According to ωB97M-V//ωB97X-D3(BJ), the gas-phase dissociative electron attachment e⁻ + CF3CH=CHCF3 → CF3CHCHCF2 + F⁻ (parent molecule: (E)-1,1,1,4,4,4-hexafluoro-2-butene) (remark: not checked against measurements) has a reaction threshold energy from thermochemistry at 0 K of 1.46 eV.
At the PBE0-D3(BJ)//ωB97X-D3(BJ) level, the gas-phase dissociative electron attachment e⁻ + Sn(NEtMe)3 → Sn(NEtMe)2⁻ + NEtMe (remark: not checked against measurements) shows a reaction threshold energy from thermochemistry at 0 K of 0.26 eV.
At the ωB97M-V//ωB97X-D3(BJ) level, the reaction SbBr2(NH2)(g) + e⁻ → SbBr(NH2)⁻(g) + Br(g) (remark: not checked against measurements) shows a reaction threshold energy from thermochemistry at 0 K of 1.22 eV.
According to ωB97M-V//ωB97X-D3(BJ), the reaction SnCl2I(g) + e⁻ → SnCl2⁻(g) + I(g) (remark: not checked against measurements) has a reaction threshold energy from thermochemistry at 0 K of -0.91 eV.
According to r2SCAN-D4//ωB97X-D3(BJ), the gas-phase ion-pair formation e⁻ + TiCl3(NHMe) → TiCl3⁻ + NHMe⁺ (rearranged) + e⁻ (remark: not checked against measurements) has a reaction threshold energy from thermochemistry at 0 K of 7.69 eV.
At the r2SCAN-D4//ωB97X-D3(BJ) level, the gas-phase dissociative ionization e⁻ + W(O)H → WH + O⁺ + 2 e⁻ (remark: not checked against measurements) shows a reaction threshold energy from thermochemistry at 0 K of 20.91 eV.
At the ωB97M-V//ωB97X-D3(BJ) level, the gas-phase dissociative electron attachment e⁻ + AlBr3(OMe2) → AlBr2(OMe2) + Br⁻ (remark: not checked against measurements) shows a reaction threshold energy from thermochemistry at 0 K of 1.35 eV.
According to CCSD(T)//ωB97X-D3(BJ), the process ICl3(g) + e⁻ → ICl2(g) + Cl⁺(g) + 2e⁻ (remark: not checked against measurements) has a reaction threshold energy from thermochemistry at 0 K of 14.51 eV.
According to PBE0-D3(BJ)//ωB97X-D3(BJ), the gas-phase ion-pair formation e⁻ + ZrCl4(OMe2) → ZrCl4⁻ + Me2O⁺ + e⁻ (remark: not checked against measurements) has a reaction threshold energy from thermochemistry at 0 K of 8.68 eV.
At the r2SCAN-D4//ωB97X-D3(BJ) level, the electron-impact fragmentation of HfF2Cl gas into the cation HfF2⁺ and the atomic anion Cl⁻ (remark: not checked against measurements) shows a reaction threshold energy from thermochemistry at 0 K of 9.28 eV.
At the PBE0-D3(BJ)//ωB97X-D3(BJ) level, the gas-phase ion-pair formation e⁻ + Ta(iPr)Cl4 → Ta(iPr)Cl3⁺ (rearranged) + Cl⁻ + e⁻ (remark: not checked against measurements) shows a reaction threshold energy from thermochemistry at 0 K of 6.83 eV.
According to PBE0-D3(BJ)//ωB97X-D3(BJ), F-atom loss on electron ionization of gaseous SnFCl3 (products: SnCl3⁺ + F + 2 e⁻) (remark: not checked against measurements) has a reaction threshold energy from thermochemistry at 0 K of 13.11 eV.